| Compound | Symmetry | Case | Method | Remark | Mean density of states in a window of roughly ±0.4 eV centred on EF [states/eV per atom] |
|---|---|---|---|---|---|
| Ti3Ru4Al | Pmmm | Fe substituting for Ru (next to 4 Al and 4 Ti), 1 in 16 | r2SCAN | - | 0.408 |
| RuPdSi4 | R-3m | Al substituting for Si (4-fold site), 25% Al | WC | - | 0.495 |
| Ca6Au5Cu | C2/m | - | r2SCAN | - | 0.626 |
| VMo2S4 | P-1 | Cr substituting for V, 1 in 4 | r2SCAN | doubtful: the cells may differ in a second way, such as a distortion that only some of them made, so their differences needn't come from the stated change | 0.326 |